DFT results

Within HSE06, Ir_Ti in tetragonal STO in I4/mcm, #140 (charge +2, spin 3/2, about C1 symmetry, nucleus: Sr with 12 O at 2.66 to 2.83 Å, 3.37 Å from the atom with the most spin) (remark: some of the distortion may be the host's own) is found to have a nuclear quadrupole coupling constant of ⁸⁷Sr of 13.8 MHz, a η_Q of 0.20, a ∫(ρ↑ − ρ↓) dV over the atom's Voronoi cell of 0.002 electrons, a net s-electron spin within the atom's projector augmented-wave sphere of 0.001 electrons, a p-projected spin magnetization within the atom's PAW sphere of 0.001 electrons and an integrated d spin density inside the atomic PAW sphere of 0.001 electrons.